Al-doped anatase TiO2 with 4 Al substituting for Ti and 2 oxygen vacancies per 12 formula units, single SQS, zero stress, space group P1, ideal anatase axes with a ≤ b, single domain at 0 K and constant strain by DFT-LDA (remark: the same calculation in r2SCAN+rVV10 missed its lab check) -> ΔD/(ε0 ΔE) along b between E = ±1 MV/cm 14.6, P_ind along b (E = 1 MV/cm, stiffer sense) 1.20 μC cm⁻², energy storage density at 1 MV/cm along b, in the stiffer direction 0.60 J/cm³, field-induced polarization at 1 MV/cm along b in the softer sense 1.21 μC cm⁻², energy-storage density W at E = 1 MV/cm (E ∥ b, softer polarity) 0.60 J/cm³
8-formula-unit CaTiO3 perovskite supercell with 1 Nb substituted for Ti and 1 N for O, most stable configuration found, fully relaxed, P1 symmetry, pseudocubic a ≤ b ≤ c, clamped single-domain values at 0 K by r2SCAN+rVV10 with PBEsol's Born charges and ε∞ (remark: this method missed its lab check; functionals disagree on how polar it is; the cell is polar, so this may be a frozen ferroelectric's response; r2SCAN+rVV10 overestimates undoped CaTiO3's permittivity) -> effective dielectric constant along the a axis over a ±1 MV/cm field range 146, field-induced polarization along a at 1 MV/cm (stiffer sense) 9.32 μC cm⁻², energy storage density at 1 MV/cm along the a axis, in the stiffer sense 4.10 J/cm³, induced polarization along the a axis at 1 MV/cm for the softer field polarity 16.33 μC cm⁻², energy storage density (ESD) at 1 MV/cm in the softer of the ±a directions 7.78 J/cm³